single Nb adatom on the Nb(100) surface
functional: r2SCAN+rVV10
distance to the nearest Nb atom (at the easiest hop's saddle): 2.52 Å
height above the clean surface's outermost atom (at the easiest hop's saddle): 1.33 Å
Bader charge (at the easiest hop's saddle): -0.32 e
magnitude of its Hirshfeld spin moment (at the easiest hop's saddle): 0.00 μB